a free-standing (-101) film of 4 cation layers cut from monoclinic (P21/c) ZrO2, bare by r2SCAN+rVV10 (remark: not checked against measurements; the film left that phase as it relaxed, and what it became depends on the search) -> average bond length of 2-fold coordinated surface O 2.01 Å, average Bader charge on surface O atoms bonded to 2 cations -1.30 e, average bond length of 3-fold coordinated surface O 2.12 Å, average Bader charge on surface O atoms bonded to 3 cations -1.30 e
isolated HfO2(101) slab of 8 cation layers cleaved from the bulk polar orthorhombic Pmn21 phase, indexed to lattice parameters 3.4, 5.1 and 3.8 Å, clean slab, sides designated by its bulk-truncated polarization by r2SCAN+rVV10 (remark: not checked against measurements; the film left that phase as it relaxed, and what it became depends on the search) -> mean bond length of oxygen with 2 cation neighbours on the positively polarised face 2.01 Å, average q_Bader of O bound to 2 cations (P+ face) -1.27 e, mean bond length of oxygen with 3 cation neighbours on the positively polarised face 2.08 Å, average q_Bader of O bound to 3 cations (P+ face) -1.31 e
free-standing Hf0.5Zr0.5O2 slab (parent phase: monoclinic P21/c, orientation: (111), cation layers: 5), Hf/Zr alternating plane by plane, εxx = εyy = -1.5%, unpassivated by r2SCAN+rVV10 (remark: not checked against measurements) -> mean bond distance from O to its 2 nearest-neighbor cations at the surface where the vacuum level is higher 1.99 Å, average net Bader charge of O with 2 cation neighbors at the face with the higher E_vac -1.25 e, mean bond distance from O to its 3 nearest-neighbor cations at the surface where the vacuum level is higher 2.14 Å, average net Bader charge of O with 3 cation neighbors at the face with the higher E_vac -1.33 e, mean bond distance from O to its 4 nearest-neighbor cations at the surface where the vacuum level is higher 2.20 Å, average net Bader charge of O with 4 cation neighbors at the face with the higher E_vac -1.34 e